Computed values

| formula | space group | case | theory | remark | result |
|---|---|---|---|---|---|
| SnO | - | In at the Sn position in a sheet, 5.56% In-doped | GGA-PBE | - | work function 4.62 eV |
| Bi3SbTe6 | Cm, monoclinic | sheet, layer number N = 1 | PBE+D3 | - | calculated smallest direct gap 1.177 eV |
| VMnP | P4/nmm, tetragonal | (100) face, 3.5 Å slab | GGA-PBE | - | density of states within about 0.2 eV of the Fermi level 1.136 states/eV per atom; spin polarisation near the Fermi level -14.69 %; largest spin moment on one atom 3.184 μB |
| MnPSe3 | C2/m, monoclinic | sheet, layer count 2 | LDA | - | magnetic moment 0.93 μB/atom |
| MgYAg | P-62m, hexagonal | (10-10) face, 13.1 Å slab | optB88-vdW | - | work function 2.72 eV |
| ScBiSb2Te6 | Pm | sheet, 1 layer | PET-OMAD-S+D3(BJ) (machine-learned potential) | - | cleavage energy 0.71 J/m2 |
| Ca8Bi4SO | Cmmm, orthorhombic | - | MACE-MPA-0 (machine-learned potential) | - | formation energy -1.37 eV/atom |
| GeSi3O8 | Cmmm, orthorhombic | B at the Si position (site 2 of 2), 1-in-6 replacement | GGA-PBE | - | lattice constant a 6.135 Å; lattice constant b 6.196 Å; lattice constant c 5.417 Å; mean distance from the doped site to its 6 nearest neighbours 1.952 Å; change in volume per atom 2.234 % |
| GaPb2Sn2 | P2/c, monoclinic | (100) face, 12.2 Å slab | LDA | doubtful: it includes the strain energy of another functional's geometry | surface energy 0.54 J/m2 |
| W2Se3Te | P3m1 | neutral H interstitial, 24-atom cell, from the pure elements | rev-vdW-DF2 | - | formation energy 1.15 eV |
| GeSn2N4 | P21/m | - | MACE-MPA-0 (machine-learned potential) | without LO-TO splitting | highest zone-center phonon 747 cm-1 |
| Ti3Cr2MoN6 | P-6, hexagonal | - | AM05 | - | largest spin moment on one atom 0.105 μB |